Calculated properties

Pb4CdSTe4 in R-3m, No. 166, (0001) in-plane biaxial strain of -1.6% by DFT-r2SCAN -> lowest zone-center optical phonon frequency (negative if imaginary) 30.26 1/cm
Ti3Zn2Ga in Cmmm by DFT-HSE06 -> DOS near E_F (about ±0.2 eV) 0.645 states/eV per atom
Hf2TiSiC4 in P3m1, No. 156 by DFT-r2SCAN -> average electron effective mass 0.53 m_e
MgCd2Zn3S6 in Pmm2, No. 25 by DFT-PBEsol -> bulk modulus K 69 GPa
SrPdIn in C2/m, No. 12 by DFT-PBEsol -> lowest zone-center optical phonon frequency (negative if imaginary) 74.83 1/cm, λ 0.352, electronic mean free path at T = 300 K 7.326 nm
Hg3Zn2S5 in R3m, No. 160 by r2SCAN-L -> computed lowest direct band-gap energy E_dir 0.289 eV
Pb7Si3 in R3m, No. 160 by DFT-HSE06 -> DOS near E_F (about ±0.2 eV) 0.322 states/eV per atom
La2NiP2 in I4/mmm, No. 139 by DFT-PBEsol (remark: without LO-TO splitting) -> ω_max(Γ) 426 1/cm